Calculations on SiB<sub>4</sub>O<sub>8</sub> (Pba2, No. 32) with DFT (r2SCAN) yield a high-frequency dielectric constant ε<sub>∞</sub> (r2SCAN) of 2.62. With DFT (r2SCAN), we obtain for SrZnO2 (P3m1) a high-frequency dielectric constant ε<sub>∞</sub> (r2SCAN) of 3.95. Calculations on ThMo2O8 (P-3m1) with DFT (r2SCAN) yield a high-frequency dielectric constant ε<sub>∞</sub> (r2SCAN) of 3.52. Calculations on Mg<sub>4</sub>Te<sub>3</sub>S (Pmm2, No. 25) with DFT (r2SCAN) yield a high-frequency dielectric constant ε<sub>∞</sub> (r2SCAN) of 4.78. With DFT (r2SCAN), we obtain for Sc<sub>3</sub>O<sub>4</sub>F (Cmcm, No. 63) a high-frequency dielectric constant ε<sub>∞</sub> (r2SCAN) of 3.55. With DFT (r2SCAN), we obtain for CaCo<sub>2</sub>O<sub>4</sub> (P2<sub>1</sub>/m, No. 11) a high-frequency dielectric constant ε<sub>∞</sub> (r2SCAN) of 5.76. With DFT (r2SCAN), we obtain for Ag<sub>2</sub>MgTe<sub>2</sub> (P-3m1, No. 164) a high-frequency dielectric constant ε<sub>∞</sub> (r2SCAN) of 9.95. Calculations on CuAlSeS (I2<sub>1</sub>2<sub>1</sub>2<sub>1</sub>, No. 24) with DFT (r2SCAN) yield a high-frequency dielectric constant ε<sub>∞</sub> (r2SCAN) of 6.47. Calculations on γ-indium(III) selenide with DFT (r2SCAN) yield a high-frequency dielectric constant ε<sub>∞</sub> (r2SCAN) of 6.81. Experimentally, In2Se3 (phase not stated) has an electronic permittivity of 9.53. Calculations on KNa<sub>5</sub>(O<sub>2</sub>)<sub>3</sub> (Amm2, No. 38) with DFT (r2SCAN) yield a high-frequency dielectric constant ε<sub>∞</sub> (r2SCAN) of 2.40. With DFT (r2SCAN), we obtain for CsBiSb (C2/m, No. 12) a high-frequency dielectric constant ε<sub>∞</sub> (r2SCAN) of 9.16. With DFT (r2SCAN), we obtain for CuAl<sub>2</sub>Si<sub>2</sub>As<sub>5</sub> (C2, No. 5) a high-frequency dielectric constant ε<sub>∞</sub> (r2SCAN) of 11.55. Calculations on SrBe(CN<sub>2</sub>)<sub>2</sub> (Pnma, No. 62) with DFT (r2SCAN) yield a high-frequency dielectric constant ε<sub>∞</sub> (r2SCAN) of 3.31. Calculations on SrPtH<sub>4</sub> (Immm, No. 71) with DFT (r2SCAN) yield a high-frequency dielectric constant ε<sub>∞</sub> (r2SCAN) of 4.94. Calculations on BeCdSn2P4 (I-4) with DFT (r2SCAN) yield a high-frequency dielectric constant ε<sub>∞</sub> (r2SCAN) of 10.34. With DFT (r2SCAN), we obtain for HgAl2SiAs4 (I-42m) a high-frequency dielectric constant ε<sub>∞</sub> (r2SCAN) of 10.89.